{"compound": "In2(CN2)3", "space_group": "R-3c", "system": "element: N", "method": "r2SCAN, with a core hole", "mean N 1s BE (with core hole) [eV]": 396.55, "largest N 1s core-level shift between any two sites [eV]": 0.00}